Computed values

* Al$_{2}$O$_{3}$ on In$_{3}$GaZn$_{2}$O$_{8}$ (both amorphous), Zn atom (bonded to 4 O at 1.95 to 2.07 Å; 1.3 Å from the defect's centre; 0.7 Å into the amorphous In3GaZn2O8 from the interface) at an In vacancy with added 2 H (charge +1; 1.5 Å into the amorphous In3GaZn2O8 from the interface) in a stack: PBEsol ΔSCF on HSE06 geometries (remark: atoms' shifts narrowly missed their lab check; one small model of the interface; includes a wider rearrangement of the stack) Zn 2p core-level shift relative to the same atom in the defect-free structure 0.56 eV, Zn 2p chemical shift due to initial-state effects, relative to the same atom in the defect-free system 0.36 eV, final-state contribution to the Zn 2p core-level shift relative to the same atom without the defect 0.20 eV
* amorphous In-Ga-Zn-O (In:Ga:Zn = 2:3:1), Zn atom (neighbours O at 1.91, 1.97, 2.01 and 2.05 Å; nearest metal Ga at 2.85 Å; 1.71 Å from the defect) at an O vacancy (charge +2; the missing O was bonded to 1 In, 1 Ga and 1 Zn; nearest metals Zn at 1.7 Å, Ga at 1.9 Å, In at 2.3 Å, Ga at 3.5 Å and Ga at 3.8 Å): r2SCAN ΔSCF (remark: not checked against measurements; a learned potential made the glass; without the cell's charged background, about 0.2 eV higher per unit of positive charge) zinc 2p core-level binding energy minus its mean value in the film without defects 0.59 eV
* amorphous In-Ga-Zn oxide (In:Ga:Zn = 1:1:4), Zn atom (neighbours O at 1.96, 1.98 and 1.99 Å; H at 1.64 Å; nearest metal Zn at 2.97 Å; 1.64 Å from the defect) at interstitial H (charge -1; as H on metal; nearest metals Zn at 1.6 Å, Zn at 1.7 Å, Ga at 3.0 Å, Ga at 3.1 Å and Zn at 3.6 Å): r2SCAN ΔSCF (remark: not checked against measurements; a learned potential made the glass; usually not the lowest form at this charge; without the cell's charged background, about 0.2 eV higher per unit of positive charge) zinc 2p core-level binding energy minus its mean value in the film without defects -0.08 eV
* a-In-Zn-O (cation ratio In:Zn = 1:3), Zn atom (with a share of the trapped electrons; neighbours O at 1.98, 2.03 and 2.08 Å; nearest metal Zn at 2.86 Å; 4.31 Å from the defect) at interstitial H (charge -1; as a hydroxyl; nearest metals In at 2.4 Å, In at 2.5 Å, Zn at 2.6 Å, Zn at 2.8 Å and In at 3.0 Å): r2SCAN ΔSCF (remark: not checked against measurements; a learned potential made the glass; it may ionize in a larger cell; metals trap two of the electrons, and in HSE06 such forms are almost never as stable as charge +1; without the cell's charged background, about 0.2 eV higher per unit of positive charge) zinc 2p core-level binding energy minus its mean value in the film without defects -0.19 eV
* a-Ga-Zn-O (cation ratio Ga:Zn = 1:2), Zn atom (with a share of the trapped electrons; neighbours O at 1.93, 1.98 and 2.08 Å; nearest metal Zn at 2.43 Å; 1.8 Å from the defect) at an O vacancy (charge 0; the missing O was bonded to 1 Ga and 3 Zn; nearest metals Zn at 1.4 Å, Zn at 1.8 Å, Zn at 1.8 Å, Ga at 3.2 Å and Zn at 3.2 Å): LAK ΔSCF on r2SCAN geometries (remark: not checked against measurements; a learned potential made the glass; includes a lasting rearrangement of the glass) zinc 2p core-level binding energy minus its mean value in the film without defects -0.09 eV
* amorphous In-Ga-Zn-O (In:Ga:Zn = 1:1:2), nearest metal to an H on metal at an O vacancy holding two H (charge 0): LAK ΔSCF on r2SCAN geometries (remark: not checked against measurements; a learned potential made the glass; some sites include a lasting rearrangement of the glass) Zn 2p core-level binding energy shift relative to the Zn average in the defect-free film (maximum over 7 sites where the atom is Zn) 0.44 eV, site-to-site variation (1σ) in the Zn 2p core-level shift across the 7 sites where the atom in question is Zn 0.38 eV
* amorphous In-Ga-Zn-O (In:Ga:Zn = 2:1:3), Zn atom (with a share of the trapped electrons; neighbours O at 1.90 and 2.01 Å; nearest metal In at 2.55 Å; 1.17 Å from the defect) at an O vacancy (charge 0; the missing O was bonded to 1 In and 2 Zn; nearest metals Zn at 1.2 Å, In at 1.8 Å, Zn at 2.5 Å, Zn at 3.3 Å and Zn at 3.3 Å): r2SCAN ΔSCF (remark: not checked against measurements; a learned potential made the glass) zinc 2p core-level binding energy minus its mean value in the film without defects 0.61 eV
* a-Ga-Zn-O (cation ratio Ga:Zn = 1:5), Zn atom (neighbours O at 1.91, 1.95 and 2.02 Å; H at 1.78 Å; nearest metal Zn at 2.95 Å; 1.78 Å from the defect) at an O vacancy holding two H (charge 0; as two H on metals; the missing O was bonded to 4 Zn; nearest metals Zn at 1.6 Å, Zn at 2.1 Å, Zn at 2.1 Å, Zn at 2.7 Å and Zn at 3.5 Å): HSE06 ΔSCF on r2SCAN geometries (remark: not checked against measurements; a learned potential made the glass; includes a lasting rearrangement of the glass) zinc 2p core-level binding energy minus its mean value in the film without defects 0.30 eV
* amorphous In-Ga-Zn-O (In:Ga:Zn = 1:3:6), Zn atom (with a share of the trapped electrons; neighbours O at 1.96, 2.00 and 2.17 Å; nearest metal Zn at 2.57 Å; 1.63 Å from the defect) at an O vacancy (charge 0; the missing O was bonded to 4 Zn; nearest metals Zn at 1.6 Å, Zn at 1.8 Å, Zn at 1.9 Å, Zn at 2.6 Å and Ga at 3.5 Å): HSE06 ΔSCF on r2SCAN geometries (remark: not checked against measurements; a learned potential made the glass) zinc 2p core-level binding energy minus its mean value in the film without defects -0.12 eV
* a-In-Zn-O (cation ratio In:Zn = 1:2), Zn atom (neighbours O at 1.92, 1.92 and 1.94 Å; nearest metal Zn at 2.86 Å; 2.52 Å from the defect) at an O vacancy (charge +2; the missing O was bonded to 1 In and 3 Zn; nearest metals Zn at 2.0 Å, Zn at 2.1 Å, Zn at 2.5 Å, In at 2.8 Å and In at 2.9 Å): LAK ΔSCF on r2SCAN geometries (remark: not checked against measurements; a learned potential made the glass; includes a lasting rearrangement of the glass; without the cell's charged background, about 0.2 eV higher per unit of positive charge) zinc 2p core-level binding energy minus its mean value in the film without defects 0.85 eV
* zinc blende gallium arsenide in F-43m, Zn$_{\mathrm{Ga}}$-S$_{\mathrm{As}}$ associate, charge 0, atom: Zn with 3 As at 2.43 Å and 1 S at 2.50 Å, part of the defect: HSE06 ΔSCF on r2SCAN geometries (remark: such values missed their lab check, which had only other elements; one k-point can split like atoms by about 0.3 eV) Zn 2p XPS chemical shift vs. Zn on the Ga site (q = -1) 0.56 eV
* amorphous Ga-Zn oxide (Ga:Zn = 5:1), metal atom (of those within 4 Å) whose 1s level changes most at an O vacancy (charge +2): HSE06 ΔSCF on r2SCAN geometries (remark: not checked against measurements; a learned potential made the glass; without the cell's charged background, about 0.2 eV higher per unit of positive charge; most sites include a lasting rearrangement of the glass) site-averaged Zn 2p CLS (7 Zn sites, site BE minus mean Zn BE in the defect-free film) 0.44 eV, minimum Zn 2p core-level binding-energy shift over 7 Zn sites (relative to the Zn mean in the defect-free film) -0.26 eV, Zn 2p core-level binding energy shift relative to the Zn average in the defect-free film (maximum over 7 sites where the atom is Zn) 0.89 eV